Computed values

We ran r2SCAN on an O dangling bond (backed by one Si) with added CH3 near the interface of SiO2 on the polar faces of 4H-SiC (depth 3.3 Å in a-SiO2 from interface 1, on Si-face 4H-SiC (0001)) (remark: one site in one model; this method missed its lab check) and found that its equilibrium C-H bond length, charge state 0 is 1.084 Å, its harmonic C-H bond-stretching frequency, q = 0 is 3136 cm^-1, its anharmonic ν(C-H), q = 0 is 3015 cm^-1, its harmonic ν(C-D) at q = 0 is 2303 cm^-1 and its anharmonic C-deuterium stretching vibrational frequency in the 0 charge state is 2237 cm^-1.